DFT results

MACE-MPA-0 (machine-learned potential) gives Sc3VN4 (space group P2/c) a bulk modulus B of 220 GPa.
HSE06 hybrid DFT gives BaCaAl2O5 (space group No. 8) a theoretical bandgap of 4.49 eV.
HSE06 hybrid DFT predicts that monoclinic ordered ZrVS$_{3.5}$Se$_{0.5}$ (space group No. 8) has a total magnetic moment per atom of 0.17 Bohr magnetons per atom.
r2SCAN meta-GGA predicts that tetragonal lutetium orthoniobate (LuNbO$_{4}$) (space group No. 141) has an energy at which optical absorption first reaches 10 per micrometre of 5.340 eV, a reflectivity at 589 nm of 12.72 %, a refractive index at 589 nm of 2.109, an optical extinction coefficient at a wavelength of 589 nm of 0.000, a refractive index at 193 nm of 2.359 and an optical extinction coefficient at a wavelength of 193 nm of 0.809.
DFT (PBEsol) predicts that monoclinic NiPtCoFe (space group No. 10) ((100) biaxial strain, ε = +1%) has a D(E) averaged from about 0.2 eV below to about 0.2 eV above E$_{F}$ of 0.875 states/eV per atom, a mean carrier speed at the Fermi energy of 3.274 10⁵ m/s, a degree of spin polarisation around E$_{F}$ of -55.57 %, a highest spin magnetic moment among all atomic sites of 2.874 μ_B, a strain energy per atom of 3.212 meV/atom and a mean in-plane normal stress in the tension-positive convention of 4.407 GPa.
r2SCAN meta-GGA predicts that InB2NAsP (space group Pm) (remark: doubtful: the result may have an error that comes from the set-up or the analysis) has an average distance from the B site to its first coordination shell of 1.944 angstrom.
HSE06 hybrid DFT gives monoclinic Ga$_{4}$CaO$_{7}$ (space group No. 15) ([100], [010] shear strain component = +3%) (remark: doubtful: the cell may not be fully relaxed) a theoretical lowest direct bandgap of 4.444 eV.
HSE06@PBE gives trigonal germanium carbide (GeC) (space group No. 156) (at 5 GPa) a theoretical bandgap of 2.69 eV.
EAM (force field) predicts that cubic NiCo (space group No. 221) has an average volume per atom of 11.1 Å³/atom.
r2SCAN meta-GGA gives MgTe (space group F-43m) (-4.5% uniaxial strain along [111]) a cell parameter a of 6.423 angstrom, a volumetric mass density of 3.817 g/cm^3, a mean NN distance of 2.760 angstrom, a minimum first-shell distance around Te of 2.760 angstrom, a distance from Te to its farthest first-shell neighbor of 2.790 angstrom and a mean lateral strain ε$_{lat}$ of 1.316 %. Experiment gives unstrained MgTe (hexagonal, P63mc) a density of 3.86 g/cm³. Experiment gives unstrained MgTe (zincblende, F-43m) a = 6.42 Å.
B3PW91 gives trigonal Ge$_{3}$Cl$_{2}$Br$_{4}$ (space group No. 164) ((0001) biaxial strain, ε = +2.4%) a theoretical bandgap of 3.40 eV.
BEEF-vdW gives monoclinic La$_{6}$As$_{3}$PSe$_{2}$ (space group No. 12) a D(E) averaged from about 0.4 eV below to about 0.4 eV above E$_{F}$ of 0.392 states/eV per atom.